silyl-transfer reaction SnCl2 + SiH4 → Sn(SiH3)Cl + HCl in the gas phase by ωB97M-V//ωB97X-D3(BJ) → Eckart tunneling coefficient of the highest-lying transition state at 100 °C 1.6, Eckart tunneling coefficient of the highest-lying transition state at 200 °C 1.3, Eckart tunneling coefficient of the highest-lying transition state at 300 °C 1.2, Eckart tunneling coefficient of the highest-lying transition state at 400 °C 1.2
gas-phase dissociative ionization e⁻ + InMe2(NHtBu) → InMe2 + NHtBu⁺ (rearranged) + 2 e⁻ by B2GP-PLYP-D3(BJ)//ωB97X-D3(BJ) (remark: not checked against measurements) → thermochemical threshold at 0 K 7.96 eV
bare W(110), Mo atom (in ClMo; bonded to Cl, and to 4 W of the surface) of the adsorbed product of the step MoCl3* → MoCl2* + Cl* (earlier: MoCl5 dissociates at its bond to Cl, then the fragment gives Cl to the face), coverage 0.88 per nm² by RPBE ΔSCF on r2SCAN+rVV10 geometries (remark: its lab check passed, but had no case like this; one Cl had left the Mo atom beforehand, which the equation doesn't show; its calibration, in a metal, may not carry over; the product may have lower forms; less sure for a transition metal in a compound) → Fermi-referenced Mo 3d5/2 XPS binding energy calibrated to a single measured peak 227.18 eV
amorphous In-Ga-Zn-O (In:Ga:Zn = 2:2:1), O atom (bonded to 2 In and 1 Ga; 1.80 Å from the defect) at interstitial H (charge +1; as a hydroxyl; nearest metals Zn at 2.5 Å, Zn at 2.6 Å, Ga at 2.7 Å, In at 2.7 Å and In at 2.9 Å) by DFT-r2SCAN (remark: such values missed their lab check; a learned potential made the glass) → nuclear quadrupole coupling constant C_Q of ¹⁷O -3.92 MHz, quadrupolar asymmetry 0.83
NH(ads) on RuAl(110), mixed Al–Ru termination, A = 1.01 nm² by r2SCAN+rVV10//rev-vdW-DF2 (remark: not checked against measurements; the surface itself rearranges; the slab's lower magnetic state isn't used) → mean energy of formation per adsorbate from NH3(g) and H2(g) at 13.8 per nm² 0.01 eV, mean energy of formation per adsorbate from NH3(g) and H2(g) at 15.8 per nm² 0.35 eV
Al2O3 (R-3c, rhombohedral), corundum structure, uniaxial strain perpendicular to (10-10), in-plane lattice parameters fixed by DFT-r2SCAN → normal stress σ along the in-plane [-12-10] direction at the highest point of the stress-strain curve (σ > 0 in tension) 18.9 GPa, normal stress σ acting in the plane at 90° to [-12-10], at the highest point of the stress-strain curve (σ > 0 in tension) 7.23 GPa, shortest Al–O bond length at peak stress among bonds present in the unstrained crystal 1.85 angstrom, largest separation of initially neighbouring aluminum and oxygen atoms at the highest stress reached 2.30 angstrom
the reaction C2H5* → C2H4* + H* on Al-terminated θ-CuAl2(001) precovered with 10.9 O per nm², 1.46 nm² cell by optB88-vdW//rev-vdW-DF2 (remark: not checked against measurements; the surface itself rearranges; an adsorbed state may be short-lived; the layer rearranges into a higher form than its reference, and a lower one may exist; the layer has a lower arrangement that the search missed; may include a further rebuilding of the surface) → reaction energy with each species adsorbed separately 0.84 eV
clean (100) surface of TiN, tricarbonyl(trimethylenemethane)ruthenium adsorbed, supercell area of 1.16 nm² by r2SCAN+rVV10 → shortest C–Ti distance between the molecule and the surface (C in the molecule, Ti in the surface) 2.13 angstrom, shortest O–Ti distance between the molecule and the surface (O in the molecule, Ti in the surface) 2.13 angstrom, adsorption-induced elongation of the molecule's longest-stretched C-O bond 8 %, adsorbate net charge from Bader analysis -1.15 e
O vacancy near where SiO2 meets the (11-20) face of 4H-SiC, 2-coordinated site (all Si) in amorphous SiO2, 1.7 Å away from interface 2 by DFT-HSE06 (remark: one site in one model; the defect moves or rebonds away from this site) → total spin moment in charge state +2 0.00 Bohr magnetons, shortest Si···Si separation across the vacancy, charge state +2 3.48 angstrom
gas-phase dissociation InCpMe2 → InMe2 + Cp by B2GP-PLYP-D3(BJ)//ωB97X-D3(BJ) (remark: not checked against measurements) → energy required to break the bond at T = 0 K 2.70 eV
H-terminated GaN(0001)-(2×2) with N adatoms, reaction GeH4(g) + H* → GeH3* + H2(g) (exchange with a surface group; the molecule's H atom bonds to the surface group's H atom, and the rest of the molecule stays on the surface) at a surface N adatom, surface supercell of 1.05 nm² by ωB97M-V//r2SCAN+rVV10 (remark: not checked against measurements) → activation barrier from the adsorbed state 1.95 eV, transition state energy with respect to the isolated reactants 1.60 eV, backward barrier from an intermediate 2.80 eV, Ea,overall incl. desorption (largest energy increase from any state to a later one) 1.95 eV
3C-SiC (F-43m, cubic), Li(Si) defect, using elemental reference phases for the atomic chemical potentials by r2SCAN with HSE06 band edges (remark: not checked against measurements) → formation energy with the Fermi level at midgap 5.49 eV, stable charge state q at midgap EF 0.00 e